When ScHfRuCu (F-43m) is calculated with r2SCAN+rVV10, the energy of formation is -0.47 eV per atom.